First-principles data

| Formula | Symmetry | Case | Functional | Remark | Result |
|---|---|---|---|---|---|
| monoclinic CBr3F3Ge | C2/m, No. 12 | - | SevenNet-l3i5+D3(BJ) (machine-learned potential) | without LO-TO splitting | highest Γ-point phonon frequency 1083 1/cm |
| UNiP2 | P4/nmm | - | r2SCAN | - | magnetization M 0.42 μB per atom |
| orthorhombic ordered Ga0.25Al0.75P | Pmm2, No. 25 | +0.75% equibiaxial strain in (100) | GW (G0W0 from r2SCAN) | - | calculated min. direct gap 2.447 eV |
| rhombohedral NiGe3S2Te2 | R-3m, No. 166 | fixed SnGe3S2Te2 cell | PBEsol | - | calculated band gap E_g 0.00 eV |
| RbZnCoH6 | P312 | - | TASK | - | effective mass of electrons 1.06 m_0 |
| tetragonal MgPt4PdSb | P4/mmm, No. 123 | +1.5% equibiaxial strain in (001) | r2SCAN | - | cell length a 4.022 Å; c lattice constant 7.404 Å; D_calc 14.32 g cm⁻³; average nearest-neighbour interatomic distance 2.709 Å; minimum first-shell coordination distance d_min of Sb 2.677 Å; longest Sb–X distance (X = first-shell neighbor) 2.677 Å |
| monoclinic Sr3Mg2Bi4 | C2/m, No. 12 | - | MACE-MPA-0 (machine-learned potential) | - | Hill-averaged shear modulus G_H 15.97 GPa; Young's modulus (Voigt–Reuss–Hill average) 40.53 GPa; Poisson's ratio (Voigt–Reuss–Hill average) 0.269; polycrystalline longitudinal sound velocity 2.864 km/s; v_t (polycrystal) 1.609 km/s; Debye temperature from elastic constants 164.0 K |
| omega-Ti | - | under uniaxial strain of +1% in the [0001] direction | r2SCAN | - | strain averaged over the two transverse directions -0.175 % |